Simulation summary

With r²SCAN, we obtain for Ba2CaOsN4 [Pmmn] a V_zz(Ba) of 6.81 ×10²¹ V/m², a quadrupole asymmetry parameter for barium of 0.82, a magnitude of e²qQ/h at the Ba site of 38.8 MHz, a frequency of the uppermost Ba NQR line of 21.5 MHz, a V_zz(Ca) of 1.67 ×10²¹ V/m² and a quadrupole asymmetry parameter for calcium of 0.79.
With r2SCAN+rVV10, we obtain for Ca4AsI5 [C2/m] a m_e*[010] of 0.52 mₑ, an electron effective mass at 10° from the a axis of 0.56 mₑ and an electron effective mass at 10° from the normal to the ab plane of 0.69 mₑ.
With r²SCAN, we obtain for scheelite-type calcium selenate a conduction-band effective mass of 0.58 mₑ.
With r2SCAN+rVV10, we obtain for Ba2CaLaS4 [P2/m] a reflectance at 450 nm of 12 %, a reflectance at 550 nm of 8 %, a reflectance at 633 nm of 6 % and a reflectance at 650 nm of 6 %.